Q: What does HISS give for a Si dangling bond (backed by two Si and one Ge, a model of the Pb1 centre) near the interface of Si0.75Ge0.25(001)/SiO2 interface with Si0.75Ge0.25 pseudomorphically strained to Si (in the Si0.75Ge0.25, 1.0 Å away from interface 1) (remark: one site in one model; the same calculation in HSE06 failed its lab check on Si and SiC)?
A: The thermodynamic charge-state transition energy (0/-1) from the valence band top of Si0.75Ge0.25 is 1.11 eV.